First-principles data

Hf<sub>2</sub>Pd<sub>3</sub>Ag (P4mm, no. 99), point defect V<sub>Ag</sub><sup>0</sup>, pure-element reservoirs, 24-atom supercell | GGA-PBEsol | ΔE<sub>f</sub> 1.8 eV
In<sub>2</sub>Al<sub>2</sub>N<sub>3</sub>P (Pm, no. 6), point defect V<sub>N</sub><sup>0</sup> (site 1 of 3), -2.4% biaxial strain in the (001) plane of the ordered structure, 32-atom supercell, referenced to the pure elements | r²SCAN (remark: doubtful: it includes the strain energy of another functional's geometry) | ΔE<sub>f</sub> -1.2 eV
LaGaSe<sub>2</sub> (Pmn2<sub>1</sub>, no. 31), point defect V<sub>La</sub><sup>0</sup>, pure-element reservoirs, 32-atom supercell | PET-MAD-S 1.6 (machine-learned potential) | ΔE<sub>f</sub> 5.5 eV
Mg<sub>2</sub>Ga<sub>3</sub>AlO<sub>8</sub> (R3m, no. 160), point defect Mg<sub>Ga</sub><sup>0</sup>, pure-element reservoirs, 28-atom supercell | HSE (remark: doubtful: it includes the strain energy of another functional's geometry) | ΔE<sub>f</sub> 1.2 eV
Nb<sub>2</sub>Al (I4/mcm, no. 140), point defect V<sub>Al</sub><sup>0</sup>, Nb-rich limit, 24-atom supercell | r²SCAN | ΔE<sub>f</sub> 2.7 eV
Hf<sub>2</sub>PdNi<sub>3</sub>Al<sub>2</sub> (P-4m2, no. 115), point defect Al<sub>Hf</sub><sup>0</sup>, pure-element reservoirs, 32-atom supercell | HSE (remark: doubtful: it includes the strain energy of another functional's geometry) | ΔE<sub>f</sub> 0.2 eV
CrCo<sub>4</sub> (C2/m, no. 12), point defect Cr<sub>Co</sub><sup>0</sup>, Co-rich limit, 30-atom supercell | MACE-MPA-0 (machine-learned potential) | ΔE<sub>f</sub> -0.1 eV
Ga<sub>2</sub>Al<sub>2</sub>N<sub>3</sub>As (P1, no. 1), point defect V<sub>Al</sub><sup>0</sup> (site 2 of 4), pure-element reservoirs, 32-atom supercell | PET-OMat-S (machine-learned potential) | ΔE<sub>f</sub> 4.8 eV